r2SCAN on r2SCAN+rVV10 geometries run on clean Si(100)-p(2×2) surface with asymmetric dimers, O atom (bonded to N) of intact adsorbed N2O, at a coverage of 0.85/nm² (remark: at best metastable, as a reacted form is lower; less sure, as electrons probably drifted into a level that the hole pulls down) finished: O Bader charge (core-hole state, incl. hole charge) = -0.36 e, Bader electrons gained by the adsorbate upon core-hole creation (overestimates the charge transfer) = 0.46
DFT-r2SCAN run on hafnium zirconate in Pc, #7, platinum-for-hafnium substitution (Pt_Hf), defect with net charge -2 in the polar orthorhombic polymorph, (001) planes occupied alternately by hafnium and zirconium finished: mean QTAIM charge q(O) of 3 atoms 2.0 Å from the centre of the defect = -1.19 e, O Bader charge (one atom, 2.1 Å from the defect center) = -1.22 e, Zr Bader charge (one atom, 2.9 Å from the defect center) = 2.63 e, mean QTAIM charge q(O) of 2 atoms 2.9 Å from the centre of the defect = -1.29 e, Zr Bader charge (one atom, 3.0 Å from the defect center) = 2.64 e, O Bader charge (one atom, 3.0 Å from the defect center) = -1.28 e
r2SCAN on r2SCAN+rVV10 geometries run on amorphous SiO2 with 4.1 F per nm², surface O atom (bonded to Si, and to Al of the adsorbate; 0.4 Å below the adsorbate-free surface's top heavy atom) beside reacted AlMe3 (split into C2H6Al (on F and O) and CH3 (on Si)), coverage 0.69 per nm² (remark: one small patch, and a learned potential made the glass; the surface is metastable, as it has a lower form; other products may be lower) finished: ground-state QTAIM charge of O = -1.62 e, O Bader charge (core-hole state, incl. hole charge) = -0.88 e
r2SCAN on r2SCAN+rVV10 geometries run on clean Co(0001), O atom (bonded to Mo, and to 3 Co of the surface) of intact adsorbed MoO2Cl2, at a coverage of 1.19/nm² (remark: partly dissociated, with a bond stretched by over 18%; at best metastable, as a reacted form is lower) finished: ground-state QTAIM charge of O = -1.04 e, O Bader charge (core-hole state, incl. hole charge) = -0.73 e, Bader electrons gained by the adsorbate upon core-hole creation (overestimates the charge transfer) = 0.77
r2SCAN on r2SCAN+rVV10 geometries run on HfO2(-111) (monoclinic, hydroxylated, 2.3 terminal OH nm⁻² + 2.3 bridging OH nm⁻²), O atom (bonded to C and Si, and to Hf of the surface; one of 2 alike) of intact adsorbed Si(nPr)(OMe)3, at a coverage of 0.76/nm² finished: ground-state QTAIM charge of O = -1.36 e, O Bader charge (core-hole state, incl. hole charge) = -0.80 e, Bader electrons gained by the adsorbate upon core-hole creation (overestimates the charge transfer) = 0.18
r2SCAN on r2SCAN+rVV10 geometries run on bare, distorted (100) surface of cubic TaN, O atom (bonded to C, and to Ta of the surface; accepting an H bond from O) of intact adsorbed hexafluoroacetylacetone (enol), at a coverage of 0.65/nm² (remark: the thin slab distorts; the surface is metastable, as it has a lower form) finished: ground-state QTAIM charge of O = -1.23 e, O Bader charge (core-hole state, incl. hole charge) = -0.74 e, Bader electrons gained by the adsorbate upon core-hole creation (overestimates the charge transfer) = 0.55
r2SCAN on r2SCAN+rVV10 geometries run on clean Rh(111), O atom (bonded to 3 Rh of the surface; one of 2 alike) of the adsorbed product of the step O2 → O* + O* (O2 dissociates at its O-O bond), at a coverage of 1.01/nm² (remark: the product may have lower forms) finished: ground-state QTAIM charge of O = -0.75 e, O Bader charge (core-hole state, incl. hole charge) = -0.61 e, Bader electrons gained by the adsorbate upon core-hole creation (overestimates the charge transfer) = 0.87, spread of the O 1s initial-state shifts across like atoms (highest minus lowest) = 0.05 eV
DFT-r2SCAN run on alpha-aluminum(III) oxide, oxygen-hydrogen pair (O_i–H_i), defect charge of -1 finished: O Bader charge (one atom, 5.3 Å from the defect center) = -1.67 e
DFT-r2SCAN run on zinc monoxide, vacancy-lithium pair (v_O–Li_Zn), defect charge of +1 finished: O Bader charge (one atom, 2.3 Å from the defect center) = -1.31 e, mean QTAIM charge q(O) of 2 atoms 2.4 Å from the centre of the defect = -1.31 e, Zn Bader charge averaged over 2 atoms of the type with the lower signed value among 2 types 3.0 Å from the defect center = 1.20 e, q_Bader(Zn) for one atom 3.0 Å from the defect center (higher of 2 distinct values at this distance) = 1.28 e, Zn Bader charge (one atom, 3.1 Å from the defect center) = 1.22 e, mean QTAIM charge q(Zn) of 3 atoms 3.3 Å from the centre of the defect = 1.28 e
DFT-r2SCAN run on rutile tin(IV) oxide in P42/mnm, #136, nitrogen-for-oxygen substitution (N_O), charge -1, atom: O with 3 Sn at 2.01 to 2.10 Å, 2.7 Å from the defect finished: O Bader charge q (ground state) = -1.30 e, shift in the QTAIM atomic charge of O from its value in the defect-free crystal = -0.01 e
DFT-r2SCAN run on indium gallium zinc oxide in P2/m, #10, oxygen-hafnium pair (O_i–Hf_In), Ga and Zn ordered in rows, charge +1, on the In site with 6 O at 2.17 to 2.23 Å and the O site with 1 Ga at 1.94 Å and 3 In at 2.21 to 2.23 Å, atom: O with 1 O at 1.46 Å, 1 Ga at 1.98 Å and 1 Hf at 2.19 Å, part of the defect finished: O Bader charge q (ground state) = -0.70 e
DFT-r2SCAN run on m-zirconium(IV) oxide, sulfur-for-oxygen substitution (S_O), charge +2, on the O site with 3 Zr at 2.05 to 2.16 Å, atom: O with 1 S at 1.70 Å and 3 Zr at 2.18 to 2.28 Å, 1.7 Å from the defect finished: O Bader charge q (ground state) = -1.19 e, shift in the QTAIM atomic charge of O from its value in the defect-free crystal = 0.11 e
DFT-r2SCAN run on IrAl in Pm-3m, O trapped at a vacancy of Al, O next to 4 Al and 1 Ir, one Ir atom moved from its own site to a site of Al (remark: the real crystal is probably full of vacancies, unlike this ideal one) finished: Bader charge on O = -1.59 e, volume of the O atom's Bader basin = 10.8 Å^3
r2SCAN on r2SCAN+rVV10 geometries run on bare Ru(0001), O atom (in C13H17HfO; bonded to C and Hf, and to Ru of the surface) of reacted Hf(MeCp)2Me(OMe) (split into C13H17HfO (on Ru) and CH3 (on Ru)), coverage 0.63 per nm² (remark: other products may be lower) finished: ground-state QTAIM charge of O = -1.19 e, O Bader charge (core-hole state, incl. hole charge) = -0.74 e, Bader electrons gained by the adsorbate upon core-hole creation (overestimates the charge transfer) = 0.61
r2SCAN on r2SCAN+rVV10 geometries run on clean Ir(111), O atom (in CHO; bonded to C, and to Ir of the surface) of reacted HCHO (split into CHO (on Ir) and H (on Ir)), at a coverage of 0.98/nm² (remark: other products may be lower) finished: ground-state QTAIM charge of O = -1.07 e, O Bader charge (core-hole state, incl. hole charge) = -0.72 e, Bader electrons gained by the adsorbate upon core-hole creation (overestimates the charge transfer) = 0.82
DFT-r2SCAN run on sinoite (disilicon dinitride oxide), bismuth-for-silicon substitution (Bi_Si), charge +1, atom: O with 1 Si at 1.66 Å and 1 Bi at 1.99 Å, 2.0 Å from the defect finished: O Bader charge q (ground state) = -1.29 e, shift in the QTAIM atomic charge of O from its value in the defect-free crystal = 0.35 e
DFT-r2SCAN run on indium monophosphide, vacancy-oxygen pair (v_In–O_P), charge -2, atom: O with 3 In at 2.17 Å, part of the defect finished: O Bader charge q (ground state) = -1.11 e
DFT-r2SCAN run on iridium monosilicide in Pnma, #62, oxygen trapped by the silicon vacancy, 2 Si and 1 Ir around the oxygen atom finished: Bader charge on O = -1.40 e, volume of the O atom's Bader basin = 11.1 Å^3
DFT-r2SCAN run on hafnium(IV) silicate in I41/amd, #141, silicon-on-hafnium antisite defect (Si_Hf), charge -2, atom: O with 2 Si at 1.63 to 1.91 Å and 1 Hf at 2.22 Å, 1.9 Å from the defect finished: O Bader charge q (ground state) = -1.58 e, shift in the QTAIM atomic charge of O from its value in the defect-free crystal = -0.10 e
r2SCAN on r2SCAN+rVV10 geometries run on gaseous tris(acetylacetonato)aluminium (Al(acac)3), O atom (bonded to C and Al; one of 6 alike), free molecule finished: ground-state QTAIM charge of O = -1.29 e, O Bader charge (core-hole state, incl. hole charge) = -0.75 e
DFT-r2SCAN run on Ta2N in P-31m, interstitial O, most stable site, O next to 6 Ta and 2 N finished: Bader charge on O = -1.39 e, volume of the O atom's Bader basin = 8.5 Å^3
DFT-r2SCAN run on cubic diindium trioxide, silver-for-indium substitution (Ag_In), charge 0, on the In site with 6 O at 2.13 to 2.23 Å, atom: O with 1 Ag at 2.00 Å and 3 In at 2.22 to 2.25 Å, 2.0 Å from the defect finished: O Bader charge q (ground state) = -1.10 e, shift in the QTAIM atomic charge of O from its value in the defect-free crystal = 0.19 e
DFT-r2SCAN run on W(110)/m-HfO2(010)/W(110) stack with 5.6 extra O atoms per nm², O atom (bonded to 3 Hf at 2.06 to 2.15 Å; 4.6 Å into the monoclinic HfO2(010) from the electrode's outer plane) in a stack (remark: one small model of the interface) finished: ground-state QTAIM charge of O = -1.35 e, number of screening electrons drawn onto the core-hole atom in states within roughly 1 eV of the Fermi energy = 0.00
DFT-r2SCAN run on cubic Sc2O3 in Ia-3, vacancy of O next to a vacancy of Sc, charge -1, on the Sc site with 6 O at 2.08 to 2.16 Å, atom: O with 3 Sc at 1.97 to 2.04 Å, 2.4 Å from the defect finished: O Bader charge q (ground state) = -1.30 e, shift in the QTAIM atomic charge of O from its value in the defect-free crystal = 0.08 e
r2SCAN on r2SCAN+rVV10 geometries run on Mo(110), with half a layer of O in threefold hollows (2×1), surface O atom (bonded to 3 Mo, and to Al of the adsorbate; 0.2 Å above the adsorbate-free surface's top heavy atom; one of 2 alike) beside reacted AlMe2Cl (split into CH3AlCl (on Mo and O) and CH3 (on Mo)), coverage 0.89 per nm² (remark: other products may be lower) finished: ground-state QTAIM charge of O = -1.35 e, O Bader charge (core-hole state, incl. hole charge) = -0.88 e
DFT-r2SCAN run on β-Ga2O3 in C2/m, vacancy of Ga next to interstitial H, charge -2, on the Ga site with 4 O at 1.84 to 1.87 Å, the Ga site with 4 O at 1.84 to 1.87 Å and the Ga site with 4 O at 1.84 to 1.87 Å, atom: O with 1 H at 0.97 Å and 2 Ga at 1.94 Å, 1.0 Å from the defect finished: O Bader charge q (ground state) = -1.31 e, shift in the QTAIM atomic charge of O from its value in the defect-free crystal = -0.01 e
r2SCAN on r2SCAN+rVV10 geometries run on clean TiN(100) slab, O atom (bonded to C, and to Ti of the surface; O-C 1.17 Å, O-surface Ti 2.46 Å; one of 3 alike) of intact adsorbed Mo(CO)6, at a coverage of 0.86/nm² finished: ground-state QTAIM charge of O = -1.23 e, O Bader charge (core-hole state, incl. hole charge) = -0.79 e, Bader electrons gained by the adsorbate upon core-hole creation (overestimates the charge transfer) = 0.82, spread of the O 1s initial-state shifts across like atoms (highest minus lowest) = 0.15 eV
DFT-r2SCAN run on Ru(0001)/amorphous SiO2/Ru(0001) with an excess of 1.1 O atoms nm⁻², O atom (bonded to 2 Si at 1.66 to 1.67 Å and 1 Ru at 2.44 Å; 2.5 Å into the amorphous SiO2 from the electrode's outer plane) in a stack (remark: one small model of the interface) finished: ground-state QTAIM charge of O = -1.66 e, number of screening electrons drawn onto the core-hole atom in states within roughly 1 eV of the Fermi energy = 0.00
r2SCAN on r2SCAN+rVV10 geometries run on bare GaN(10-10), O atom (in C5H7O2; bonded to C, and to Ga of the surface; one of 2 alike) of reacted acetylacetone (enol) (split into C5H7O2 (on Ga) and H (on N)), coverage 1.01 per nm² (remark: other products may be lower) finished: ground-state QTAIM charge of O = -1.26 e, O Bader charge (core-hole state, incl. hole charge) = -0.75 e, Bader electrons gained by the adsorbate upon core-hole creation (overestimates the charge transfer) = 0.22, spread of the O 1s initial-state shifts across like atoms (highest minus lowest) = 0.13 eV
r2SCAN on r2SCAN+rVV10 geometries run on clean NiAl(110) slab, O atom (bonded to C, and to Al of the surface) of intact adsorbed EtCOOH, at a coverage of 1.08/nm² finished: ground-state QTAIM charge of O = -1.36 e, O Bader charge (core-hole state, incl. hole charge) = -0.83 e, Bader electrons gained by the adsorbate upon core-hole creation (overestimates the charge transfer) = 0.61
r2SCAN on r2SCAN+rVV10 geometries run on (2×1)-reconstructed Si0.5Ge0.5(100) with each dimer atom capped by a single H, O atom (in Cl2HMoO; bonded to Mo) of reacted MoO2Cl2 (split into Cl2HMoO (with H from the slab, on Ge) and O (on Si)), at a coverage of 0.82/nm² (remark: one random arrangement of the alloy; other products may be lower) finished: ground-state QTAIM charge of O = -0.74 e